First-principles data

optB86b-vdW gives K4Mg4As2BiSb (I4mm) (remark: doubtful: it includes the strain energy of another functional's geometry) a ΔE_mix vs. P4mm K2Mg2AsBi and P4mm K2Mg2AsSb of 0.482 meV atom⁻¹.